Calculated properties

GeSi2C2Sn in Imm2, no. 44 was studied in r²SCAN, where its volume equals 15.1 Å³/atom.

HgCdS2 in Cm was studied in PET-OMAD-S (machine-learned potential), where its volume equals 25.0 Å³/atom.

Within GFN1-xTB (tight binding), InGaAlAs3 in Cm, no. 8 is found to have a volume of 23.5 Å³/atom.

MnZnHf2O6 in R3, no. 146 was studied in PET-OMat-S (machine-learned potential), where its volume equals 12.2 Å³/atom.